Simulation summary

r²SCAN predicts that the (110) surface of half-Heusler NiScSb (film thickness 6.4 Å) has a workfunction of 3.95 eV.